First-principles data

With GGA-PBEsol, we obtain for a neutral V-on-Si antisite in Sr3VSi2O8 (P-3m1) (42-atom cell, from the pure elements) a defect formation energy of 2.0 eV.

With HSE, we obtain for a neutral gallium monovacancy (V_Ga) (site 4 of 7) in InGa7As3Sb5 (Pm, no. 6) (32-atom supercell, referenced to the pure elements) (remark: doubtful: it includes the strain energy of another functional's geometry) a defect formation energy of 2.3 eV.

With GGA-PBEsol, we obtain for a neutral aluminum monovacancy (V_Al) in Mg3Pd4Al (I4/mmm, no. 139) (32-atom supercell, referenced to the pure elements) a defect formation energy of 2.8 eV.

With MS-B86bl, we obtain for a neutral interstitial boron atom (B_i) in V2Pt3 (I4/mmm, no. 139) (25-atom host supercell, Pt-rich regime) (remark: doubtful: it includes the strain energy of another functional's geometry) a defect formation energy of 1.2 eV.

With GGA-PBEsol, we obtain for a neutral hafnium monovacancy (V_Hf) (next to 5 Ge, 6 Hf and 4 Ti) in Hf5Ti5Ge6 (Amm2, no. 38) (32-atom supercell, referenced to the pure elements) a defect formation energy of 3.2 eV.

With r2SCAN+rVV10, we obtain for a neutral manganese monovacancy (V_Mn) in TaMnCo2 (Fm-3m, no. 225) (32-atom supercell, referenced to the pure elements) a defect formation energy of 3.6 eV.

With r2SCAN+SOC, we obtain for a neutral Nb-on-Pt antisite (site 1 of 2) in Nb5Pt4Cu (P4/mmm) (40-atom cell, from the pure elements) (remark: doubtful: it includes the strain energy of another functional's geometry) a defect formation energy of 2.3 eV.

Calculations on a neutral titanium monovacancy (V_Ti) in Ti6N2O (P-31m, no. 162) (27-atom supercell, referenced to the pure elements) with DFT-LDA (remark: doubtful: it includes the strain energy of another functional's geometry) yield a defect formation energy of 4.0 eV.

Calculations on a neutral Mo vacancy in V2MoB6 (P6/mmm) (54-atom cell, from the pure elements) with SevenNet-l3i5 (machine-learned potential) yield a defect formation energy of 0.8 eV.

With HSE, we obtain for a neutral germanium interstitial (Ge_i) in Y2Pt4Al3Ge (P-4m2, no. 115) (30-atom supercell, referenced to the pure elements) (remark: doubtful: it includes the strain energy of another functional's geometry) a defect formation energy of 2.6 eV.

With PET-OMat-S (machine-learned potential), we obtain for a neutral silver monovacancy (V_Ag) in Pd6Au2Ag (C2/m, no. 12) (36-atom supercell, referenced to the pure elements) a defect formation energy of 1.3 eV.

With r²SCAN, we obtain for a neutral germanium interstitial (Ge_i) in SnGe11 (C222, no. 21) (24-atom host supercell, Sn-rich regime) (remark: doubtful) a defect formation energy of 3.9 eV.